Computed values

* CaYMgZn in P4mm: r2SCAN mean atomic volume 26.3 A^3/atom
* Pt4GaAl in Cmcm: r2SCAN mean atomic volume 14.9 A^3/atom
* WFe2Be in Fm-3m: r2SCAN mean atomic volume 11.7 A^3/atom
* KNiRhF5 in Imma: r²SCAN+U mean atomic volume 13.9 A^3/atom
* Ba13In2 in P-1: r2SCAN mean atomic volume 58.0 A^3/atom
* SrLaAuSi3 in Fmmm: r2SCAN mean atomic volume 22.9 A^3/atom
* Sc2InC in P63/mmc: r2SCAN mean atomic volume 18.6 A^3/atom
* Ti3Rh2Pt in Cmmm: r2SCAN mean atomic volume 15.0 A^3/atom